First-principles data

* PuULi₂Br₈ (space group P2/m, monoclinic): r²SCAN+U electron mass parallel to the b-axis 37 m_0
* VNiSe₂ (space group P2₁/c, monoclinic): r²SCAN+rVV10 magnetic moment per atom 0.00 Bohr magnetons per atom
* PdHfSi (space group P6̄2m, hexagonal): r²SCAN ε′(633 nm) 5.7, imaginary part of the relative permittivity at 633 nm 18
* MnLi₂I₅ (space group Cm, monoclinic): r²SCAN+U+rVV10 absolute value of the spin moment μS at the Mn site (SOC included) 4.26 Bohr magnetons
* Y5HfSb6 (space group C2/m): r²SCAN+rVV10 number of electrons in occupied 4d states per Y atom 2.0, number of electrons in occupied 5d states per Hf atom 2.8, DOS-weighted average of E − EF over occupied Hf 5d states -2.96 eV, number of electrons in occupied 5s states per Sb atom 1.5, DOS-weighted average of E − EF over occupied Sb 5s states -9.66 eV, number of electrons in occupied 5p states per Sb atom 3.9
* AlSr₃Sb₃ (space group Cmce, orthorhombic): r²SCAN+rVV10 n-type DOS effective mass 0.48 m_0, 300 K effective density of conduction-band states NC 8.3e+18 cm⁻³, ΔE to next CB 0.25 eV, effective mass of holes 0.70 m_0, m*_DOS,h 0.88 m_0, effective density of states at the valence band edge at 300 K 2.1e+19 cm⁻³
* GaZnAgCu (space group P4mm, tetragonal): r²SCAN number of electrons in occupied 3d states per Cu atom 9.8, DOS-weighted average of E − EF over occupied Cu 3d states -3.72 eV, number of electrons in occupied 4d states per Ag atom 9.8, DOS-weighted average of E − EF over occupied Ag 4d states -5.53 eV, number of electrons in occupied 3d states per Zn atom 10, DOS-weighted average of E − EF over occupied Zn 3d states -7.93 eV
* In₃AuSr₃Ge₂ (space group P6̄2m, hexagonal): r²SCAN L* (CIELAB colour) 82, colour parameter a* 1, CIELAB yellow-blue coordinate b* 5, C* value in CIELAB color space 5
* Ag₂Pd₃Ca₈ (space group Cmmm, orthorhombic): r²SCAN interband imaginary permittivity ε″ at 3 eV 2.8, interband imaginary permittivity ε″ at 5 eV 3.1
* VSrCs₂Cl₆ (space group Fm3̄m, cubic): r²SCAN+U+rVV10 closest V–Cl contact distance 2.49 Å, closest Sr–Cl contact distance 2.81 Å, closest Cs–Cl contact distance 3.75 Å
* Ga₂Pt₅Fe (space group Cmmm, orthorhombic): r²SCAN formation energy from the elements -0.50 eV/atom
* Na4FeO4 (space group P-1): r²SCAN+U number of electrons in occupied 3d states per Fe atom 5.8, occupied Fe 3d band centre relative to the VBM -4.89 eV, number of electrons in occupied 2p states per O atom 5.2, occupied O 2p band centre relative to the VBM -2.11 eV
* Ni₄ScSb (space group F4̄3m, cubic): HSE magnitude of the largest Ni magnetic moment within atomic spheres 0.71 Bohr magnetons
* In₃Au₁₀Ca₄ (space group Cmce, orthorhombic): r²SCAN R at λ = 450 nm 65 %, R at λ = 550 nm 72 %, R at λ = 633 nm 75 %, R at λ = 650 nm 75 %
* Bi₆TeO₁₂ (space group R3̄, rhombohedral): r²SCAN shifted to the HSE06 gap refractive index for 589 nm light polarised normal to the c axis 2.36, index of refraction for c-polarized light (589 nm) 2.45
* YbK₃At₆ (space group C2, monoclinic): r²SCAN+rVV10 closest Yb–At contact distance 3.13 Å, closest K–At contact distance 3.49 Å
* NaRbCsBP₂ (space group C2/m, monoclinic): r²SCAN+rVV10 shifted to the HSE06 gap refractive index along the b axis at 589 nm 2.08, n(589 nm) at 9° from c 2.57, RI at 589 nm (almost normal to the bc plane) 2.64
* Mn₃TeO₆ (space group R3̄, rhombohedral): r²SCAN+U number of electrons in occupied 3d states per Mn atom 5.2, occupied Mn 3d band centre relative to the VBM -2.49 eV, number of electrons in occupied 5s states per Te atom 0.7, occupied Te 5s band centre relative to the VBM -10.71 eV, number of electrons in occupied 5p states per Te atom 1.2, occupied Te 5p band centre relative to the VBM -6.80 eV
* SnCo₃La₃ (space group P6₃/m, hexagonal): r²SCAN shortest Co–Co bond length 2.39 Å, closest La–Co contact distance 2.91 Å, closest La–Sn contact distance 3.46 Å
* CuNi₂Sr₂ (space group Immm, orthorhombic): r²SCAN formation energy from the elements 0.04 eV/atom
* BiAgSCl₂ (space group Cmcm, orthorhombic): r²SCAN stiffness matrix element C11 61.5 GPa, stiffness matrix element C12 27.6 GPa, stiffness matrix element C13 34.5 GPa, stiffness matrix element C22 45.3 GPa, stiffness matrix element C23 36.6 GPa, stiffness matrix element C33 105 GPa
* NdCu4P2 (space group Pnnm): r²SCAN ε′(633 nm) 4.1, imaginary part of the relative permittivity at 633 nm 19
* InAsTe₃ (space group P2₁/m, monoclinic): r²SCAN+rVV10 stiffness matrix element C11 66.3 GPa, stiffness matrix element C12 27.9 GPa, stiffness matrix element C13 16.4 GPa, stiffness matrix element C22 77.4 GPa, stiffness matrix element C23 19.0 GPa, stiffness matrix element C33 36.3 GPa
* NbPdGa (space group I4mm): r²SCAN magnitude of the Pd quadrupole coupling constant 7.30 MHz, highest pure quadrupole resonance frequency of palladium 2.19 MHz, zz component of the Ga electric-field-gradient tensor in its principal axis system -3.80 ×10²¹ V/m², Ga-site field-gradient asymmetry parameter 0.00, magnitude of the Ga quadrupole coupling constant 15.7 MHz, highest pure quadrupole resonance frequency of gallium 7.85 MHz
* CoBiNaF₆ (space group P3̄1c, trigonal): HSE magnitude of the largest Co magnetic moment within atomic spheres 2.66 Bohr magnetons
* UCeN₂H (space group P4/nmm, tetragonal): HSE calculated band-gap energy 0.00 eV
* C14H16MnN2O6 (space group P21/c): r²SCAN+rVV10 shifted to the HSE06 gap absorption threshold for vertical transitions at α = 1 μm⁻¹ 3.50 eV, calculated optical absorption onset relative to Eg 0.15 eV, absorption threshold for vertical transitions at α = 10 μm⁻¹ 5.66 eV, α_direct at λ = 589 nm 0.00 per μm, theoretical maximum power conversion efficiency of a 0.5 μm thick solar cell from direct absorption 0.8 %
* SbTeI (space group C2/m, monoclinic): r²SCAN+rVV10 zz component of the Sb electric-field-gradient tensor in its principal axis system -15.7 ×10²¹ V/m², Sb-site field-gradient asymmetry parameter 0.11, magnitude of the Sb quadrupole coupling constant 206 MHz, highest pure quadrupole resonance frequency of antimony 61.6 MHz, zz component of the Te electric-field-gradient tensor in its principal axis system 20.6 ×10²¹ V/m², Te-site field-gradient asymmetry parameter 0.53
* Ag₃La₄O₄S₄ (space group I4̄2m, tetragonal): r²SCAN R at λ = 450 nm 19 %, R at λ = 550 nm 17 %, R at λ = 633 nm 16 %, R at λ = 650 nm 16 %
* AlBaF₆ (space group R3̄m, rhombohedral): r²SCAN ρλ product along the least favorable axis 197 ×10⁻¹⁶ Ω m², current spin polarisation P -100 %
* BiCa₃Te₄ (space group I4/mmm, tetragonal): r²SCAN+rVV10 magnetic moment per atom 0.00 Bohr magnetons per atom
* In₅Ag₄ (space group C2/m, monoclinic): r²SCAN interband imaginary permittivity ε″ at 0.5 eV 121, interband imaginary permittivity ε″ at 0.75 eV 87, interband imaginary permittivity ε″ at 1 eV 59, interband imaginary permittivity ε″ at 1.25 eV 41, interband imaginary permittivity ε″ at 1.5 eV 31, interband imaginary permittivity ε″ at 2 eV 21